GW (G0W0@r2SCAN) predicts that Hg3Te5Zn2 (010) (space group Imm2) (11.2 Å film) has a theoretical direct band gap of 1.917 eV.